[HSE06] CoNi₈Pt₂ [C2/m, monoclinic], +0.5% biaxial strain in the (010) plane: computed Eg = 0.0 eV
[PET-OMat-S (machine-learned potential)] IrMo₂Pt₅ [Amm2, orthorhombic], +1% biaxial strain in the (001) plane: energy relative to the unstrained structure = 4.098 meV atom⁻¹, mean in-plane normal stress in the tension-positive convention = 4.240 GPa
[SevenNet-0 (machine-learned potential)] Lu₃NZn [P4/mmm, tetragonal]: Hill shear modulus = 28.25 GPa, Hill-averaged Young's modulus = 76.17 GPa, elastic stiffness coefficient c11 = 124.8 GPa, elastic stiffness coefficient c12 = 62.36 GPa, elastic stiffness coefficient c13 = 65.33 GPa, elastic stiffness coefficient c33 = 116.6 GPa
[HSE06] BiIn₂Pd₄SbZr₄ [I4̄, tetragonal], +1.5% biaxial strain in the (001) plane: a-axis length = 6.455 angstrom, length of lattice vector c = 12.60 angstrom, volumetric mass density = 8.546 g cm⁻³, mean distance to the closest neighbouring atom = 2.748 angstrom, shortest bond length from Bi to its first coordination sphere = 2.794 angstrom, longest Bi bond length in the first coordination shell = 2.794 angstrom
[HSEsol] Ca2PtCuAl4 [Amm2], on the lattice of Ba2PtCuAl4: electronic DOS in a window of about ±0.2 eV centered on the Fermi energy = 0.405 states/eV per atom
[r2SCAN+D3(BJ)] bismuthinite (Bi2S3) [Pnma], -1.5% biaxial strain in the (100) plane: directional harmonic mean hole mass ⟨1/mh*⟩⁻¹ = 2.397 mₑ, energy relative to the unstrained structure = 3.457 meV atom⁻¹, mean in-plane normal stress in the tension-positive convention = -1.459 GPa
[GGA-PBEsol] TaCo [Pmma], on the lattice of TaIr: electronic DOS in a window of about ±0.4 eV centered on the Fermi energy = 1.153 states/eV per atom
[GGA-PBEsol] Al₄AsGaN₄ [I4̄m2, tetragonal]: optical constant n at 193 nm = 2.171, k at 193 nm = 2.129
[GGA-PBEsol] BiLaO₆Ti₂ [I4mm, tetragonal]: ΔEf = -2.6 eV atom⁻¹
[r²SCAN] CuF₆Ge [R3̄, rhombohedral], on the lattice of CuSiF6: magnetization M = 0.1 μB/atom
[AM05] Ga₃Mn₂ [P4/m, tetragonal], spins ferromagnetic: electronic DOS in a window of about ±0.4 eV centered on the Fermi energy = 0.554 states/eV per atom, spin polarization ratio near the Fermi energy = -16.02 %, max. atomic spin moment ms = 2.518 μB
[optB88-vdW+SOC] SrCoMgGa2 [P4/mmm]: electronic DOS in a window of about ±0.2 eV centered on the Fermi energy = 0.755 states/eV per atom
[MS-B86bl] Mo3Hg [Pm-3n]: ΔEf = 0.3 eV atom⁻¹
[PET-MAD-S 1.6 (machine-learned potential)] CF₂N₂Sr₂ [P3̄m1, trigonal]: lowest ω_opt(Γ) (< 0 if imaginary) = 71.00 1/cm
[r²SCAN] BeLi₂MgN₂ [R3m, rhombohedral]: ΔEf = -0.8 eV atom⁻¹
[GGA-PBEsol] CoFeGeMo [F4̄3m, cubic]: bulk modulus B0 = 242 GPa